- AuHO₂, sheet, +0.75% uniaxial strain along a shortest lattice vector: DFT-PBEsol theoretical bandgap 1.27 eV
- cubic KBH₄ (F4̄3m, No. 216), -1% uniaxial strain along [110]: GW (G₀W₀@PBE) theoretical bandgap 9.44 eV